Computed values

Q: What does r2SCAN-D4/SMD//B3LYP-D4 give for the cleavage of the Si–O bond in the Sn silicate model cluster SiF$_3$-OSn(OH)$_3$ by aqueous HF (explicit solvation by 3 further H2O, 1 mol dm⁻³ etchant, by an associative mechanism) (remark: this method missed its lab check; the change with temperature is unreliable; the metal has fewer neighbors than in many solids, so may react far more easily than its film; the metal may hold too few waters; forms with a further bridge, which can be much lower, were left out)?
A: The common logarithm of the transition-state theory (TST) rate per bond per second in 1 molar etchant at 80 °C is 8.7.

Task: estimate the ωB97X-D3(BJ) result for the gas-phase insertion RhH(CO)4 + SiHCl → Rh(SiH2Cl)(CO)4.
Answer: Rh–H bond distance (reacting bond, first reactant) 1.58 Å, Mayer bond order in reactant 1 of the Rh–H bond involved in the reaction 0.78 and Hirshfeld charge q_Rh in reactant 1 0.16 e

Q: What does HSE06 on r2SCAN+rVV10 geometries give for zinc and hafnium co-doped Al$_{0.75}$Sc$_{0.25}$N, rocksalt phase, at 8.33% and 8.33% of the cation sites, respectively (stress-free, Al$_{28}$Sc$_{12}$Hf$_4$Zn$_4$N$_{48}$ SQS supercell, one configuration) (remark: not checked against measurements)?
A: The valence-band-edge shift from the wurtzite phase, referenced to the anions is 1.00 eV and the shift of the conduction band minimum from its wurtzite-phase value, referenced to the anions is -0.55 eV.

Q: What does r2SCAN + harmonic transition-state theory give for Si DB with Si_2O backbonding near the HfSiO$_4$/Si(001) interface (0.7 Å into the Si from interface 1, the upper (001) face of Si against HfSiO4, total charge 0, reaction: Si-H → H in one of that atom's back bonds) (remark: one path at one site in one model; only H's modes are counted, with one too many at the saddle; no tunnelling; the same calculation in HSE06 missed its lab check)?
A: The H/D KIE for the forward step at 125 °C is 1.3 and the H/D KIE for the forward step at 400 °C is 1.1.

Q: What does r2SCAN+rVV10 give for a Na adatom on bare TaC(100) (remark: this method missed its lab check on metal adatoms)?
A: The ΔE$_{ads}$ from the free atom (negative = exothermic) is -1.266 eV.

Q: What does r2SCAN+rVV10//rev-vdW-DF2 give for AlH(CH3) adsorbed on Al-terminated Al3Ti(110) precovered with 3.6 CH3CH(CH3)O per nm² (1.4 nm² cell) (remark: the same calculation in rev-vdW-DF2 missed its lab check on clean surfaces; the layer rearranges into a higher form than its reference, and a lower one may exist)?
A: The reaction energy for formation from Al(s) and CH$_4$(g) is -0.46 eV and the change in E$_{ads}$ with respect to the pristine surface (positive = less strongly bound) is -0.24 eV.

Task: estimate the binary-encounter-Bethe (BEB) theory on G0W0 levels//ωB97X-D3(BJ) result for gaseous GeHF3 (name: trifluorogermane) (remark: this method missed its lab check).
Answer: maximum total electron ionization cross section σ$_{max}$ 6.38 Å²

Task: estimate the HSE06 on r2SCAN geometries result for a Ga atom (bonded to 4 O; 3.60 Å from the defect) at an O vacancy (charge 0; the missing O was bonded to 2 In, 1 Ga and 1 Zn; nearest metals In at 1.7 Å, Ga at 1.8 Å, In at 2.7 Å, Zn at 2.7 Å and Ga at 3.6 Å) in amorphous In-Ga-Zn oxide (In:Ga:Zn = 3:1:2) (remark: such values missed their lab check; a learned potential made the glass).
Answer: C_Q(⁷¹Ga) 21.8 MHz

Task: estimate the PBEsol on HSE06 geometries result for C on O's site next to La on Zr's site in monoclinic ZrO2 (space group P21/c) (charge 0, spin 1/2, on the O site with 4 Zr at a mean 2.21 Å, about C1 symmetry, nucleus: C with 1 O at 1.39 Å, 3 Zr at 2.15 to 2.54 Å and 1 La at 2.57 Å, part of the defect and with the most spin).
Answer: isotropic ¹³C hyperfine coupling constant 27.1 MHz, axial component b of the carbon-13 hyperfine tensor (A∥ = a + 2b) 47.2 MHz and N↑ − N↓ in the atom's Voronoi cell 0.525 electrons

Task: estimate the HSE06 on r2SCAN geometries result for the C PKA in silicon carbide (space group P6$_3$mc) (one simulation of a 51.4 eV primary knock-on atom with 4 bonds to silicon on one of the crystallographically distinct 4H sites, supercell of 192 atoms at 0 K, launched in the [0.45 0.55 -1 0.12] direction, 26° from head-on to a bonded atom, along a line missing the carbon atom 3.0 Å ahead by 0.8 Å) (remark: not checked against measurements).
Answer: excess potential energy ΔE$_{pot}$ over the pristine lattice at the trajectory's highest-energy snapshot 41.95 eV

Q: What does r2SCAN on HSE06 geometries give for the (Sc$_\text{Al}$–C$_\text{N}$) defect complex in aluminum nitride (charge 0, spin 1/2, about C3v symmetry, nucleus: Al with 4 N at 1.88 to 1.89 Å, 4.24 Å from the atom with the most spin, mean of 6 alike)?
A: The ²⁷Al quadrupolar coupling constant is 1.39 MHz and the N↑ − N↓ in the atom's Voronoi cell is 0.002 electrons.

Task: estimate the HSE06 on r2SCAN geometries result for an O atom (bonded to 2 In and 2 Ga; 2.66 Å from the defect) at an O vacancy holding one H (charge +1; as H on metal; the missing O was bonded to 2 In and 1 Ga; nearest metals Ga at 1.9 Å, In at 2.3 Å, In at 2.6 Å, In at 3.2 Å and In at 3.4 Å) in amorphous In-Ga-O with In:Ga = 2:1 (remark: such values missed their lab check; a learned potential made the glass; the sign means little, as η is near 1).
Answer: C_Q (e²qQ/h) of ¹⁷O 2.39 MHz